Calculated properties

supported Fe_2 cluster on bare TiN(100), best structure from the search, no reaction with the substrate by r2SCAN+rVV10 (remark: this method missed its lab check) -> energy gain per atom on clustering of isolated adatoms (positive if clustering is favorable) 0.29 eV, E_(N−1) + E1 − EN (adsorbed clusters and isolated adatom) 0.58 eV, excess energy per atom relative to the bulk metal 2.01 eV, cohesive energy per atom of the adsorbed cluster, including its bonding to the surface, vs. free atoms (positive = bound) 2.88 eV
the gas-phase dissociative ionization e⁻ + H2NCH2CH2NH2 → NH2CHCH2NH2 + H⁺ + 2 e⁻, parent molecule: ethylenediamine by ωB97M-V//ωB97X-D3(BJ) -> 0 K thermochemical threshold energy 17.26 eV
gas-phase dissociation Zr(SMe)4⁺ → Zr(SMe)3 + SMe⁺ by ωB97M-V//ωB97X-D3(BJ) (remark: not checked against measurements) -> E_diss at 0 K 4.70 eV
amorphous In-Ga-Zn oxide (In:Ga:Zn = 4:2:3), O atom (bonded to 3 In and 1 Zn; 2.99 Å from the defect) at interstitial H (charge -1; as a hydroxyl; nearest metals Zn at 2.5 Å, In at 2.5 Å, In at 2.5 Å, In at 2.7 Å and Zn at 2.9 Å) by DFT-r2SCAN (remark: not checked against measurements; a learned potential made the glass; it may ionize in a larger cell; metals trap two of the electrons, and in HSE06 such forms are almost never as stable as charge +1; without the cell's charged background, about 0.2 eV higher per unit of positive charge; with the core hole its sign may differ) -> O 1s binding energy shift in the initial-state approximation, relative to the O mean in the pristine film 0.20 eV, defect-induced initial-state shift in the O 1s binding energy of the same atom 0.00 eV